r2SCAN+rVV10 gives In2TiTa2Se6 (space group C2/m) a cell volume per atom of 24.9 Å³/atom.